DFT results

## trirutile zinc tantalate, +1.5% (100) biaxial strain
TPSS results
onset of strong absorption (10 per μm): 3.558 eV
reflectance at 589 nm: 18.61 %
refractive index at 589 nm: 2.517
extinction coefficient at 589 nm: 0.000
refractive index at 193 nm: 1.573
extinction coefficient at 193 nm: 1.302

## antifluorite dipotassium hexachlororhenate
HSE12 results
remark: not the ground state
onset of strong absorption (10 per μm): 4.996 eV
reflectance at 589 nm: 8.434 %
refractive index at 589 nm: 1.819
extinction coefficient at 589 nm: 0.000
refractive index at 193 nm: 1.818
extinction coefficient at 193 nm: 0.129

## barium zirconium oxide [I4/mcm], shear strain of +6.75% between the [100] and [001] directions
DD-r²SCANH results
onset of strong absorption (10 per μm): 6.049 eV
reflectance at 589 nm: 12.35 %
refractive index at 589 nm: 2.084
extinction coefficient at 589 nm: 0.000
refractive index at 193 nm: 2.719
extinction coefficient at 193 nm: 0.326

## Cu2ZnSiS2Te2 [C2]
PBEsol results
onset of strong absorption (10 per μm): 1.777 eV
reflectance at 589 nm: 33.98 %
refractive index at 589 nm: 3.634
extinction coefficient at 589 nm: 0.737
refractive index at 193 nm: 1.755
extinction coefficient at 193 nm: 2.168

## Sr2Ca2Bi2Se [I4/mmm], at p = 4 GPa
ωB97X results
onset of strong absorption (10 per μm): 4.911 eV
reflectance at 589 nm: 17.13 %
refractive index at 589 nm: 2.413
extinction coefficient at 589 nm: 0.000
refractive index at 193 nm: 2.944
extinction coefficient at 193 nm: 1.967

## Zn3Al2S5Se [R3], +2% biaxial strain in the (0001) plane
revPBE0 results
onset of strong absorption (10 per μm): 4.988 eV
reflectance at 589 nm: 14.31 %
refractive index at 589 nm: 2.217
extinction coefficient at 589 nm: 0.000
refractive index at 193 nm: 3.294
extinction coefficient at 193 nm: 0.913

## Sb2STe2 [P2/m], uniaxial [010] strain of -2%
r²SCAN+rVV10 results
onset of strong absorption (10 per μm): 0.933 eV
reflectance at 589 nm: 61.57 %
refractive index at 589 nm: 5.077
extinction coefficient at 589 nm: 3.989
refractive index at 193 nm: 1.048
extinction coefficient at 193 nm: 1.631

## CaNiF6 [R-3], +3.6% biaxial strain in (11-20), no Poisson relaxation
PBEsol results
onset of strong absorption (10 per μm): 2.574 eV
reflectance at 589 nm: 11.14 %
refractive index at 589 nm: 1.999
extinction coefficient at 589 nm: 0.069
refractive index at 193 nm: 0.755
extinction coefficient at 193 nm: 0.012